{"formula": "Pd2Si", "sg": "P-62m", "case": "0.2 at.% excess Pd", "xc": "PBEsol + transition-state theory with r²SCAN vibrations", "remark": "the same calculation in r2SCAN missed its lab check on diffusion in compounds; may not be converged with the cell's size; the crystal distorts easily, so it may depend on the cell; a lower path may exist", "activation energy for net-transport (non-tracer) diffusion of Pd along the c axis at 300 °C [eV]": 0.72}
{"formula": "PdSi", "sg": "Pnma", "case": "0.2 at.% excess Si", "xc": "r²SCAN + transition-state theory with r²SCAN vibrations", "remark": "this method missed its lab check on diffusion in compounds; a lower path may exist", "activation energy for net-transport (non-tracer) diffusion of Pd along the c axis at 300 °C [eV]": 2.22, "log10 of the mass-transport (non-tracer) diffusion coefficient of Pd along the c axis in cm²/s at 100 °C": -32.6, "log10 of the mass-transport (non-tracer) diffusion coefficient of Pd along the c axis in cm²/s at 300 °C": -22.6, "log10 of the mass-transport (non-tracer) diffusion coefficient of Pd along the c axis in cm²/s at 400 °C": -19.6, "c-axis diffusion prefactor D_0 for net mass transport of Pd (non-tracer) [cm²/s]": 0.001, "activation volume of the non-tracer, net-transport diffusivity of Pd in the [001] direction [atomic volumes]": 0.75}
{"formula": "PdAl", "sg": "P213", "case": "0.2 at.% excess Al", "xc": "PBEsol + transition-state theory with r²SCAN vibrations", "remark": "the same calculation in r2SCAN missed its lab check on diffusion in compounds", "E_a of the net-transport (non-tracer) diffusivity of Pd at 300 °C [eV]": 2.89, "log₁₀(D / cm² s⁻¹) for net Pd transport at 100 °C (non-tracer)": -40.9, "log₁₀(D / cm² s⁻¹) for net Pd transport at 300 °C (non-tracer)": -27.3, "log₁₀(D / cm² s⁻¹) for net Pd transport at 400 °C (non-tracer)": -23.5}
{"formula": "Pd2Al3", "sg": "P-3m1", "case": "stoichiometric crystal", "xc": "PBEsol + transition-state theory with r²SCAN vibrations", "remark": "the same calculation in r2SCAN missed its lab check on diffusion in compounds; a lower path may exist", "activation energy for net-transport (non-tracer) diffusion of Pd in the basal plane at 300 °C [eV]": 2.57, "log10 of the mass-transport (not tracer) diffusion coefficient of Pd in cm²/s at 100 °C in the basal plane": -34.4, "log10 of the mass-transport (not tracer) diffusion coefficient of Pd in cm²/s at 300 °C in the basal plane": -22.3, "log10 of the mass-transport (not tracer) diffusion coefficient of Pd in cm²/s at 400 °C in the basal plane": -18.9}